Simulation summary

Pr(HCO₂)₃ (praseodymium formate) [R3m] by r2SCAN (remark: signs depend on the cell's orientation) → r22 (electronic contribution) -1.15 pm/V, r51 (electronic contribution) -0.01 pm/V, r33 (electronic contribution) 0.32 pm/V, r13 (electronic contribution) -0.01 pm/V
Pb4TiO6 [Cc] by r2SCAN (remark: signs depend on the cell's orientation) → r33 (electronic contribution) 1.28 pm/V, r11 (electronic contribution) -1.03 pm/V, r23 (electronic contribution) -0.34 pm/V, r13 (electronic contribution) 0.31 pm/V, r62 (electronic contribution) 0.41 pm/V, r31 (electronic contribution) 0.99 pm/V
HgBeTe2 [I-42d] by r2SCAN and r2SCAN+rVV10 (remark: signs depend on the cell's orientation) → r63 (electronic contribution) -3.93 pm/V, r41 (electronic contribution) -4.38 pm/V
Cd₃ZnTe₄ [P-43m] by r2SCAN and r2SCAN+rVV10 (remark: signs depend on the cell's orientation) → r41 (electronic contribution) -4.49 pm/V
Be₂SnSiAs₄ [I-4] by r2SCAN (remark: signs depend on the cell's orientation) → r63 (electronic contribution) -1.31 pm/V, r41 (electronic contribution) -1.36 pm/V, r51 (electronic contribution) 0.29 pm/V, r13 (electronic contribution) 0.28 pm/V
CaMg2AsP [P3m1] by r2SCAN (remark: signs depend on the cell's orientation) → r33 (electronic contribution) 0.51 pm/V, r51 (electronic contribution) 0.13 pm/V, r22 (electronic contribution) -0.11 pm/V, r13 (electronic contribution) 0.13 pm/V
KNiIO₆ (potassium nickel(IV) periodate) [P312] by r2SCAN (remark: signs depend on the cell's orientation) → r22 (electronic contribution) -1.76 pm/V, r41 (electronic contribution) 0.00 pm/V
ZrSe2 [P63mc] by r2SCAN and r2SCAN+rVV10 (remark: signs depend on the cell's orientation) → r33 (electronic contribution) 3.57 pm/V, r51 (electronic contribution) -0.15 pm/V, r13 (electronic contribution) -0.07 pm/V
ferroelectric orthorhombic zirconia by r2SCAN (remark: signs depend on the cell's orientation) → r13 (electronic contribution) 0.95 pm/V, r33 (electronic contribution) -1.59 pm/V, r23 (electronic contribution) 0.48 pm/V, r51 (electronic contribution) 0.94 pm/V, r42 (electronic contribution) 0.51 pm/V
Bi₆TiV₂O₁₆ [C2] by r2SCAN (remark: signs depend on the cell's orientation) → r32 (electronic contribution) 0.09 pm/V, r43 (electronic contribution) 0.09 pm/V, r61 (electronic contribution) 0.26 pm/V, r22 (electronic contribution) 0.56 pm/V, r63 (electronic contribution) -0.02 pm/V, r12 (electronic contribution) 0.26 pm/V
SrS₂O₆ (strontium dithionate) [R3] by r2SCAN and r2SCAN+rVV10 (remark: signs depend on the cell's orientation) → r22 (electronic contribution) -0.76 pm/V, r33 (electronic contribution) -0.26 pm/V, r13 (electronic contribution) 0.01 pm/V, r51 (electronic contribution) 0.01 pm/V, r41 (electronic contribution) 0.00 pm/V, r11 (electronic contribution) -0.03 pm/V
LiBeSb [P63mc] by r2SCAN (remark: signs depend on the cell's orientation) → r33 (electronic contribution) 3.59 pm/V, r51 (electronic contribution) 0.68 pm/V, r13 (electronic contribution) 0.73 pm/V
Ag₃(SO₄)F [P-43m] by r2SCAN (remark: signs depend on the cell's orientation) → r41 (electronic contribution) -0.16 pm/V
GaSb₃(PO₄)₆ [R3] by r2SCAN (remark: signs depend on the cell's orientation) → r33 (electronic contribution) 0.06 pm/V, r22 (electronic contribution) 0.01 pm/V, r51 (electronic contribution) 0.03 pm/V, r11 (electronic contribution) -0.03 pm/V, r13 (electronic contribution) 0.03 pm/V, r41 (electronic contribution) 0.00 pm/V
SrCa₂WN₄ [Pmn2₁] by r2SCAN (remark: signs depend on the cell's orientation) → r33 (electronic contribution) 1.21 pm/V, r13 (electronic contribution) -1.03 pm/V, r23 (electronic contribution) -0.81 pm/V, r51 (electronic contribution) -1.03 pm/V, r42 (electronic contribution) -0.79 pm/V
Sr₃CaSn₄O₁₂ [Pm] by r2SCAN (remark: signs depend on the cell's orientation) → r62 (electronic contribution) 0.02 pm/V, r11 (electronic contribution) -0.09 pm/V, r42 (electronic contribution) 0.09 pm/V, r21 (electronic contribution) 0.02 pm/V, r51 (electronic contribution) 0.05 pm/V, r13 (electronic contribution) 0.05 pm/V